Simulation summary

Crystal  Symmetry  Case  Functional  Remark  Surface formation energy [J/m^2]
(110) Ga₂Ag₇Au₂ surface  #12  9.3 Å thick film  HISS  doubtful: it includes the strain energy of another functional's geometry  0.85
Nb2CuCS2  P3m1  (11-20) surface, 5.0 Å film  HSEsol  doubtful: it includes the strain energy of another functional's geometry  1.46
(10-10) Co₃Mn₂Ge surface  #164  3.5 Å thick film  DFT (PBEsol)  -  2.69
(11-20) Pt₂SrSi surface  #180  10.3 Å thick film  DFT (PBEsol)  -  1.45
Sn5BiSe6  C2/m  (010) surface, 18.6 Å film  PET-OMat-S (machine-learned potential)  -  0.22
(11-20) Sn₃In₃Au₃Pd surface  #156  6.7 Å thick film  HISS  doubtful: it includes the strain energy of another functional's geometry  0.78
(100) ordered ZnSn₀.₅Ge₀.₅As₂ surface  #82  11.5 Å thick film  r2SCAN meta-GGA  -  0.90
BaSnCuSe3  P21/m  (001) surface, 8.6 Å film  r2SCAN meta-GGA  doubtful: the cells may differ in a second way, such as a distortion that only some of them made, so their differences needn't come from the stated change  0.32
(10-10) FeMn₃Hf₂ surface  #194  8.3 Å thick film  DFT (PBEsol)  -  2.85
LaTaN2O  Pbcm  (010) surface, 11.2 Å film  DFT (PBEsol)  -  1.40
PdFeOTe  P4/nmm  (100) surface, 5.8 Å film  DFT (PBEsol)  -  0.81
(10-10) SnCdS₂ surface  #186  14.1 Å thick film  r2SCAN meta-GGA  doubtful: the cells may differ in a second way, such as a distortion that only some of them made, so their differences needn't come from the stated change  0.14